formula; system; functional; remark; electric quadrupole coupling constant C_Q of the O-17 nucleus [MHz]
a-InGaZnO₄; O atom (bonded to 1 Ga and 3 Zn at 1.93 to 2.13 Å), quenched sample no. 4, free of defects; LAK on r2SCAN geometries; "such values missed their lab check; a learned potential made the glass"; -1.56